DFT results

Calculations on CdAl4O7 (space group C2/c, No. 15) (+2.4% uniaxial strain along [100]) with rSCAN yield a mean electron mass of 0.42 m_e.
With r2SCAN+rVV10, we obtain for MgGeO2 (space group Cmc21) a mean electron mass of 0.40 m_e.
With DFT-PBE, we obtain for MoWSe4 (space group P-3m1) (+2.4% uniaxial strain along [11-20]) (remark: doubtful) a mean electron mass of 0.57 m_e.
Calculations on Mg2GaAl3O8 (space group Cm, No. 8) (+1.5% uniaxial strain along [010], other dimensions held) with DFT-PBEsol yield a mean electron mass of 0.32 m_e.
Calculations on HfZrO4 (space group I41/a) with optB88-vdW yield a mean electron mass of 0.85 m_e.
Calculations on an ultrathin sheet of WMoS2Te2 (+2% biaxial strain in its plane) with DFT-r2SCAN yield a mean electron mass of 0.40 m_e.
With DFT-r2SCAN, we obtain for Ba4InNbO8 (space group C2/m, No. 12) (+1% biaxial strain in the (100) plane) (remark: doubtful) a mean electron mass of 2.01 m_e.
Experimentally, CsI (Pm-3m) has an electron mass of 0.42 m_e (CsCl type, band mass, not polaron mass). With DFT-PBEsol, we obtain for CsCl-type CsI (space group Pm-3m) a mean electron mass of 0.28 m_e.
With vdW-DF, we obtain for RbAgCl2 (space group P4/mmm, No. 123) a mean electron mass of 0.38 m_e.
With DFT-PBE, we obtain for Pb2GaNbO6 (space group Amm2) (remark: doubtful) a mean electron mass of 2.42 m_e.
With rev-vdW-DF2, we obtain for AlBN2 (space group Pmm2) a mean electron mass of 0.48 m_e.
Calculations on phenacite-type Ge3N4 (+2% biaxial strain in the (0001) plane, other dimensions held) with r2SCAN+D3(BJ) yield a mean electron mass of 0.23 m_e.